We ran linear response in LDA on UZr2C3 (Immm, orthorhombic) and found that its largest Stoner factor is 0.62. When ReTc3 (Pm-3m) is calculated with linear response in LDA, the largest Stoner factor is 0.48.